Calculated properties

atomic F adsorbed on H-covered Co(0001) (1 ML H in fcc sites), adsorbate surface density 1.19 × 10¹⁸ m⁻² by r2SCAN+rVV10 (remark: not checked against measurements; at best metastable, as a reacted form is lower in r2SCAN+rVV10) -> E<sub>ads</sub> (negative for stable adsorption) -3.33 eV, E<sub>ads</sub> (vs. ½ F<sub>2</sub>) -2.46 eV
SiH<sub>4</sub>/α-cristobalite SiO<sub>2</sub>(101) with 4.9 Si–CH<sub>3</sub> nm⁻², molecular adsorption, coverage 0.61 nm⁻² by CCSD(T)-corrected RPA+rSE//r2SCAN+rVV10 (remark: not checked against measurements) -> E<sub>ads</sub> (negative for stable adsorption) -0.15 eV
Si(OEt)4 adsorbed on Si0.5Ge0.5(100)-(2×1), with one Cl on each dimer atom, coverage 0.82 per nm², intact by r2SCAN+rVV10 (remark: not checked against measurements; one random arrangement of the alloy) -> E<sub>ads</sub> (negative for stable adsorption) -0.61 eV
Si(OMe)4 adsorbed on bare Cu(111), molecular adsorption, coverage 1.14 nm⁻² by rev-vdW-DF2 (remark: the same calculation in r2SCAN+rVV10 missed its lab check) -> E<sub>ads</sub> (negative for stable adsorption) -0.73 eV
OH on fluorinated wurtzite ZnO(10-10), surface F density 11.9 × 10¹⁴ cm⁻², molecular adsorption, coverage 0.75 nm⁻² by rev-vdW-DF2//r2SCAN+rVV10 (remark: not checked against measurements; the gap nearly closes, so it's sensitive to the cell and method; the surface is metastable, as it has a lower form; a bond of the surface opens) -> E<sub>ads</sub> (negative for stable adsorption) -1.67 eV
HBr on an a-InGaZnO<sub>4</sub> surface with an OH density of 6.9 nm⁻², molecular adsorption, coverage 0.86 nm⁻² by ωB97M-V//r2SCAN+rVV10 (remark: not checked against measurements; one small patch, and a learned potential made the glass; the surface is metastable, as it has a lower form; at best metastable, as a reacted form is lower in r2SCAN+rVV10) -> E<sub>ads</sub> (negative for stable adsorption) -0.36 eV
Ni(Me-amd)2 adsorbed on Ni(111), Me-amd: N,N'-dimethylacetamidinate by r2SCAN+rVV10//rev-vdW-DF2 (remark: the same calculation in rev-vdW-DF2 missed its lab check) -> adsorption energy (negative values indicate binding) -3.81 eV, ΔE<sub>form</sub> (ref. Ni(s), CH<sub>4</sub>(g), NH<sub>3</sub>(g), H<sub>2</sub>(g)) 7.88 eV
AlH3(N(CH3)3) adsorbed on Al/Ni-terminated NiAl(110) precovered with 3.7 (Cp) per nm², 1.64 nm² cell by rev-vdW-DF2 (remark: this method missed its lab check on clean surfaces) -> adsorption energy (negative values indicate binding) -0.95 eV